Computed values

With r2SCAN+rVV10, we obtain for C28H24CoN4O10 (P-1) an elastic tensor component C24 of -3.4 GPa, an elastic tensor component C25 of 0.2 GPa, an elastic tensor component C26 of 6.6 GPa, an elastic tensor component C34 of -5.2 GPa, an elastic tensor component C35 of -21.3 GPa and an elastic tensor component C36 of 4.4 GPa.
With r2SCAN, we obtain for Sc2Pt9Ga (P4/mmm) a density of states at the Fermi level with spin-orbit coupling of 0.68 per eV per atom.
With r2SCAN, we obtain for Ca3BiRu4O14 (R-3m) a zz component of the Ca electric-field-gradient tensor in its principal axis system of -7.32 ×10²¹ V/m², an asymmetry parameter η of the Ca EFG tensor of 0.09, an abs(C_Q) for Ca of 7.22 MHz, a highest Ca NQR frequency of 1.55 MHz, a zz component of the Bi electric-field-gradient tensor in its principal axis system of -46.4 ×10²¹ V/m² and an asymmetry parameter η of the Bi EFG tensor of 0.05.
Calculations on BiAuSnTe3 (P21/m) with r2SCAN+rVV10 yield a calculated energy band gap of 0.64 eV.
Calculations on Cs2ThBr4F2 (C2/m) with r2SCAN+rVV10 yield a hull distance of 66 meV/atom, a cohesive energy per atom of 4.41 eV/atom, a theoretical density of 4.74 g/cm^3 and a formation energy per atom including spin-orbit coupling of -2.678 eV/atom.
Calculations on CsYTe4 (P4/nbm) with r2SCAN+rVV10 yield a band center ε_5p − E_VBM of occupied Te states of -3.01 eV.
With r2SCAN, we obtain for In2ZrF11 (Ibam) a Bader partial charge averaged over In sites of 2.28 e, a Bader partial charge averaged over Zr sites of 2.95 e and a Bader partial charge averaged over F sites of -0.68 e.
Calculations on Sc6C2S (P-31m) with r2SCAN yield an incompressibility of 79 GPa.